Calculated properties

Na2Ca3I8 (sodium calcium iodide) (space group C2/m) was studied in r2SCAN+rVV10, where its distance to the next valence band equals 0.02 eV.